Calculated properties

Q: What does r2SCAN+rVV10 give for Cl-substituted H/4H-SiC(000$\bar{1}$) (one H atop each outermost C, 12.2 H per nm² replaced) (0.98 nm² cell) (remark: a rebuilt layer, which a real surface needn't reach; on the hexagonally stacked one of this polytype's two terraces)?
A: The average Bader charge on added Cl atoms coordinated to 1 Si is -0.77 e and the ⟨d(Cl–Si)⟩ for added Cl bonded to 1 Si is 2.019 Å.